| Compound | Symmetry | System | Functional | Result |
|---|---|---|---|---|
| V5W2Cr | I4/mmm, #139 | Mo incorporated on the Cr sublattice (Mo_Cr), 1 in 4 | PBEsol | density of states within about 0.4 eV of the Fermi level 1.109 states/eV per atom |
| NbPd9Ag2 | P4/mmm, #123 | neutral Ag-on-Pd antisite defect (Ag_Pd) (site 2 of 4), 24-atom cell | rev-vdW-DF2 | density of states within about 0.4 eV of the Fermi level 0.774 states/eV per atom |
| La3ZnN | R-3c, #167 | - | SG4 | density of states within about 0.4 eV of the Fermi level 0.723 states/eV per atom |
| Hf2TiS2Se4 | P-3m1 | V substituting for Hf, 1 in 8 | LDA | density of states within about 0.4 eV of the Fermi level 0.339 states/eV per atom; spin polarisation near the Fermi level 23.49 %; net spin moment of the cell 1.151 μB; largest spin moment on one atom 1.228 μB |
| Ca2AgZn5 | P21/m | neutral Ag interstitial, 32-atom cell | HISS | density of states within about 0.4 eV of the Fermi level 0.364 states/eV per atom |
| MnGa2SbO8 | Cmmm, #65 | neutral vacant Ga site (Va_Ga), 24-atom cell | PBEsol | density of states within about 0.4 eV of the Fermi level 0.480 states/eV per atom; spin polarisation near the Fermi level 32.87 %; net spin moment of the cell 1.454 μB; largest spin moment on one atom 1.075 μB |
| PtCu3 | R-3m, #166 | Zn incorporated on the Cu sublattice (Zn_Cu) (site 2 of 4), 4.17% Zn | r2SCAN+D3(BJ) | density of states within about 0.4 eV of the Fermi level 0.340 states/eV per atom |
| Hf3O | P6322, #182 | F incorporated on the O sublattice (F_O), 1 in 6 | LDA | density of states within about 0.4 eV of the Fermi level 0.565 states/eV per atom |
| TiCoAl | Cmcm | neutral Al vacancy, 36-atom cell | HSE12s | density of states within about 0.4 eV of the Fermi level 0.414 states/eV per atom |
| Mo2Co2Ni3Si8 | R3m | Ge substituting for Si (site 6 of 8), 1 in 24 | vdW-DF3-opt2 | density of states within about 0.4 eV of the Fermi level 0.452 states/eV per atom |
| Ge2SSe | P3m1, #156 | As incorporated on the Se sublattice (As_Se), 1 in 9 | HSE06 | density of states within about 0.4 eV of the Fermi level 0.070 states/eV per atom |
| MgYRh | P31m, #157 | Zr incorporated on the Y sublattice (Zr_Y), 1 in 9 | PBEsol | density of states within about 0.4 eV of the Fermi level 0.580 states/eV per atom |
| Ti3MoGa2 | P4/mmm, #123 | - | LDA | density of states within about 0.4 eV of the Fermi level 0.728 states/eV per atom |
| GaAl2N2As | P1, #1 | neutral vacant As site (Va_As) (site 1 of 2), 24-atom cell | MS-PBEl | density of states within about 0.4 eV of the Fermi level 0.119 states/eV per atom |
| TaW3S8 | Imm2, #44 | - | LDA | density of states within about 0.4 eV of the Fermi level 0.246 states/eV per atom |
| VW2CN2 | P-6m2 | neutral N-on-C antisite, 24-atom cell | r²SCAN | density of states within about 0.4 eV of the Fermi level 0.399 states/eV per atom |